Calculated properties

| formula | symmetry | theory | remark | E_mix (ref. ScRh₃B₂ and ScNi₃B₂, both P6/mmm) [meV/atom] |
|---|---|---|---|---|
| B2 Ni1 Rh2 Sc1 | Cccm, orthorhombic | HSE06 hybrid DFT | doubtful: the cell and its end members may not have kept one structure | 5.340 |